Calculated properties

* AgCdICl2 [Cm, No. 8]: r2SCAN ⟨ε_∞⟩ 3.796, zero-frequency electronic refractive index (directional average) 1.948
* In2Si2O7 [Fd-3m]: r2SCAN ⟨ε_∞⟩ 3.884, zero-frequency electronic refractive index (directional average) 1.971, Δn (n_e − n_o) 0.000
* Al7P4As3 [R3, No. 146]: PBEsol ⟨ε_∞⟩ 8.824, zero-frequency electronic refractive index (directional average) 2.970
* Ga2Se5 [I4/m, No. 87]: r2SCAN ⟨ε_∞⟩ 9.169, zero-frequency electronic refractive index (directional average) 3.028
* PbCO2Cl [C2/m, No. 12]: SOGGA ⟨ε_∞⟩ 4.665, zero-frequency electronic refractive index (directional average) 2.160
* Sr3Al2As4 [C2/c], +1.5% biaxial strain in the (100) plane, other dimensions held: r2SCAN+D3(BJ) ⟨ε_∞⟩ 7.964, zero-frequency electronic refractive index (directional average) 2.822
* α-AgAlO2: PBEsol ⟨ε_∞⟩ 6.021, zero-frequency electronic refractive index (directional average) 2.454
* Cs2ThI6 [P-3m1]: r2SCAN ⟨ε_∞⟩ 3.462, zero-frequency electronic refractive index (directional average) 1.861, Δn (n_e − n_o) -0.032